Formula & System & Functional & Centre-to-ligand Mg–Br distance [Å] & ∠Br–Mg–Br [°] \\
\hline
gaseous MgBr2⁺ & doublet, cation of: magnesium dibromide & ωB97X-D3(BJ) & 2.361 & 79 \\